First-principles data

Formula	Theory	Remark	Result
WC-type ZrTe(10-11)/rhombohedral GeTe(11-20)	r2SCAN+rVV10 with HSE06 band edges	this method failed a lab check: a barrier's change between two metals on one substrate	n-type barrier height 0.456 eV
WSe<sub>2</sub> monolayer on an Al(110) electrode	r2SCAN+rVV10 with HSE06 band edges	this method failed a lab check: a barrier's change between two contacts, against spectra	n-type barrier height 0.604 eV; p-type barrier height 1.15 eV
GaN channel with an amorphous Al<sub>0.6</sub>Sr<sub>0.4</sub>O<sub>1.3</sub> dielectric	r2SCAN with hybrid band edges	a learned potential made the glass; this method failed a lab check: barrier for electrons	conduction band offset (Al<sub>0.6</sub>Sr<sub>0.4</sub>O<sub>1.3</sub> relative to GaN) 2.00 eV
Tb–ZnTe(001) interface	r2SCAN with HSE06 band edges	this method failed a lab check: a barrier's change between two contacts on one III–V crystal; this method failed a lab check: a barrier's change between two nitrides or other such compounds on Si or Ge; 4f levels left out	n-type barrier height 0.866 eV; p-type barrier height 1.09 eV
hexagonal MoP(0001)/columbite-type CaNb<sub>2</sub>O<sub>6</sub>(100)	r2SCAN+rVV10 with HSE06 band edges	this method failed a lab check: a barrier's change between two metals on one substrate	n-type barrier height 1.07 eV; p-type barrier height 4.22 eV
D0a Cu<sub>3</sub>Al(021)/hexagonal Si<sub>3</sub>N<sub>4</sub>(10-10)	r2SCAN+rVV10 with HSE06 band edges	this method failed a lab check: a barrier's change between two metals on one substrate	n-type barrier height 3.63 eV; p-type barrier height 2.16 eV
P-3m1 Ta2C(01-11) on P63/mmc K3As(10-10), fit 2	r2SCAN+rVV10 with HSE06 band edges	this method failed a lab check: a barrier's change between two metals on one substrate	n-type barrier height -0.224 eV; p-type barrier height 0.953 eV
cubic Sr<sub>3</sub>SnO(100)/triclinic HfZrO<sub>4</sub>(001) [baddeleyite (001)]	r2SCAN+rVV10 with HSE06 band edges	this method failed a lab check: a barrier's change between two metals on one substrate	n-type barrier height 0.893 eV; p-type barrier height 4.48 eV
hexagonal Hf<sub>3</sub>Al<sub>3</sub>C<sub>5</sub>(0001)/orthorhombic SrZnO<sub>2</sub>(100), lattice match 2	r2SCAN+rVV10 with HSE06 band edges	this method failed a lab check: a barrier's change between two metals on one substrate	n-type barrier height 1.84 eV; p-type barrier height 2.02 eV
orthorhombic CrB(111)/orthorhombic BaCu<sub>2</sub>S<sub>2</sub>(100), lattice match 2	r2SCAN+rVV10 with HSE06 band edges	this method failed a lab check: a barrier's change between two metals on one substrate	n-type barrier height 1.23 eV; p-type barrier height 0.800 eV
P6/mmm YSi2(10-10) on Fddd Ag2SO4(011)	r2SCAN+rVV10 with HSE06 band edges	this method failed a lab check: a barrier's change between two metals on one substrate	n-type barrier height 1.48 eV; p-type barrier height 1.68 eV
P4/mmm TiAl(101) on Pmmm KAuO2(011)	r2SCAN+rVV10 with HSE06 band edges	this method failed a lab check: a barrier's change between two metals on one substrate	n-type barrier height 1.54 eV; p-type barrier height 1.36 eV
HfS<sub>2</sub> monolayer on a Zn(10-10) electrode	r2SCAN+rVV10 with HSE06 band edges	this method failed a lab check: a barrier's change between two contacts, against spectra	n-type barrier height 0.284 eV; p-type barrier height 1.77 eV
Rh(001) on BeO(10−10) (wurtzite structure)	r2SCAN+rVV10 with HSE06 band edges	-	n-type barrier height 5.58 eV
4H-SiC channel with an amorphous Sm<sub>0.9</sub>Nb<sub>0.1</sub>O<sub>1.6</sub> dielectric	r2SCAN with hybrid band edges	a learned potential made the glass; this method failed a lab check: barrier for electrons; 4f levels left out	conduction band offset (Sm<sub>0.9</sub>Nb<sub>0.1</sub>O<sub>1.6</sub> relative to 4H-SiC) -0.167 eV
P-3m1 PdTe2(0001) on P6322 BaAl2O4(0001)	r2SCAN+rVV10 with HSE06 band edges	this method failed a lab check: a barrier's change between two metals on one substrate	n-type barrier height 3.52 eV; p-type barrier height 2.11 eV
Sb–CdS(000-1) interface	r2SCAN with HSE06 band edges	this method failed a lab check: a barrier's change between two contacts on one III–V crystal; this method failed a lab check: a barrier's change between two nitrides or other such compounds on Si or Ge	n-type barrier height 1.34 eV; p-type barrier height 0.820 eV
hexagonal PtSn(10-10)/orthorhombic SiSe<sub>2</sub>(010)	r2SCAN+rVV10 with HSE06 band edges	this method failed a lab check: a barrier's change between two metals on one substrate	n-type barrier height 0.844 eV; p-type barrier height 1.81 eV
Ti(0001) on Sr-ended SrHfO3(010) (orthorhombic perovskite structure)	r2SCAN+rVV10 with HSE06 band edges	-	n-type barrier height 1.15 eV
orthorhombic CrB(111)/tetragonal CuAlS<sub>2</sub>(101)	r2SCAN+rVV10 with HSE06 band edges	this method failed a lab check: a barrier's change between two metals on one substrate	n-type barrier height 1.70 eV; p-type barrier height 1.43 eV
Pm-3n Nb3Sn(100) on I-43d Sc4C3(100)	r2SCAN+rVV10 with HSE06 band edges	this method failed a lab check: a barrier's change between two metals on one substrate	n-type barrier height 0.434 eV; p-type barrier height 0.535 eV
Fm-3m ZrN(100) on F-43m InP(110)	r2SCAN+rVV10 with HSE06 band edges	this method failed a lab check: a barrier's change between two metals on one substrate	n-type barrier height 0.491 eV; p-type barrier height 0.891 eV
Pm-3m MgAu(100) on Fm-3m MgO(100)	r2SCAN+rVV10 with HSE06 band edges	this method failed a lab check: a barrier's change between two metals on one substrate	n-type barrier height 4.09 eV; p-type barrier height 2.61 eV
P6/mmm YCo5(10-10) on R-3 CaPtF6(01-12)	r2SCAN+rVV10 with HSE06 band edges	this method failed a lab check: a barrier's change between two metals on one substrate	n-type barrier height 1.53 eV; p-type barrier height 3.11 eV